formula & space group & functional & ε$_{∞}$ (r2SCAN) \\
\hline
Ca5ZnO6 & C2/m & r2SCAN meta-GGA & 3.74 \\
Ag2 Br2 Cl2 Zn1 & Pmn2$_{1}$ & r2SCAN meta-GGA & 3.67 \\
α-Zn$_{2}$V$_{2}$O$_{7}$ & - & r2SCAN meta-GGA & 4.21 \\
ScSbS3 & P21/m & r2SCAN meta-GGA & 8.15 \\